Simulation summary

interstitial O near the interface of amorphous Al2O3 on amorphous InGaZnO4, 5.0 Å into the amorphous Al2O3 from interface 2, bonded to 1 O at charge +2, bonded to 3 Al at charge -2
functional: HSE06
remark: one site in one model; its depth differs with its charge; this method missed its lab check
isotropic O-17 hyperfine coupling of the atom with the most spin (charge state +2): -39.4 MHz

interstitial O near the orthorhombic HfO<sub>2</sub>(100)/amorphous SiO<sub>2</sub> interface, 0.1 Å into the orthorhombic HfO2 from interface 1, bonded to 4 Hf at charge +1, bonded to 3 Hf at charge -2
functional: HSE06
remark: one site in one model; its depth differs with its charge; this method missed its lab check
isotropic O-17 hyperfine coupling of the atom with the most spin (charge state -1): -71.6 MHz

In on Hf's site near the interface of amorphous HfO2 on amorphous InGaZn4O7, 2.0 Å into the amorphous HfO2 from interface 2, at a site bonded to 8 O
functional: HSE06
remark: one site in one model; this method missed its lab check
isotropic O-17 hyperfine coupling of the atom with the most spin (charge state 0): -45.7 MHz

oxygen interstitial close to the amorphous La<sub>2</sub>O<sub>3</sub>/amorphous SiO<sub>2</sub> interface, amorphous La<sub>2</sub>O<sub>3</sub> side of interface 1, depth 4.4 Å, bound to 2 La and 1 Si in the +2 charge state, 2 La and 1 Si in the -2 state
functional: HSE06
remark: one site in one model; the defect moves or rebonds away from this site; this method missed its lab check
isotropic O-17 hyperfine coupling of the atom with the most spin (charge state -1): -47.5 MHz